DFT results

Q: What does DFT-r2SCAN give for the (0001) surface of Li9Al4Sn5 in P-3m1 (ending in half a plane of Li over Li and Sn and, on the other side, ending in half a plane of Li over Sn)?
A: The isotropic part of the mean tensile surface stress is 1.2 N/m.

Q: What does DFT-r2SCAN give for a (001)-oriented surface of La3Ni4P4O2 in I4/mmm (a half-occupied layer of P termination above 2 Ni and, on the other side, a half-occupied layer of P termination above La)?
A: The isotropic part of the mean tensile surface stress is 0.3 N/m.

Q: What does DFT-r2SCAN give for a (101)-oriented surface of Sr5BiNi2O10 in I4/mmm (Sr termination above O and, on the other side, Ni termination above SrO)?
A: The isotropic part of the mean tensile surface stress is 0.4 N/m.